{"compound": "trigonal BaCdSbH", "space_group": "P3m1", "system": "start: r²SCAN", "method": "GW (G0W0@r2SCAN)", "calculated energy gap [eV]": 1.76}
{"compound": "orthorhombic Li-Cu-Be compound Li₃Cu₂Be", "space_group": "Pmm2", "method": "DFT (r2SCAN)", "E_f [eV/atom]": 0.07}
{"compound": "tetragonal barium zirconium sulfide (Ba₂ZrS₄)", "space_group": "I4/mmm", "method": "DFT (r2SCAN)", "vertical energy spacing from the valence band edge to the next band below [eV]": 0.20, "smallest splitting between the lowest and next conduction bands near the conduction band minimum [eV]": 0.91, "minimum VB1–VB2 splitting over states near the VBM [eV]": 0.13, "average effective mass of the heavier carrier [m_0]": 1.03}
{"compound": "LiBaP", "space_group": "P-6m2", "method": "r2SCAN+rVV10", "calculated energy gap [eV]": 1.01}
{"compound": "monoclinic VO₂(OH)", "space_group": "Cc", "method": "r2SCAN+rVV10", "remark": "without LO-TO splitting", "maximum zone-center phonon frequency (no LO-TO splitting) [cm⁻¹]": 3338}
{"compound": "TlScTe2", "space_group": "P63/mmc", "method": "HSE06 with spin-orbit coupling", "minimum direct gap minus fundamental gap from HSE06 with spin-orbit coupling [eV]": 1.11, "decrease in the HSE06 bandgap on including SOC [eV]": 0.35}
{"compound": "orthorhombic SO₂", "space_group": "Aea2", "method": "r2SCAN+rVV10", "E_f [eV/atom]": -1.07}
{"compound": "tetragonal beryllium vanadium oxide (BeV₂O₆)", "space_group": "I-42d", "method": "r2SCAN+rVV10", "density [g/cc]": 2.37, "signed distance to the hull of all other phases (positive above) [meV/atom]": 55, "cohesive energy (E_coh) [eV/atom]": 5.99}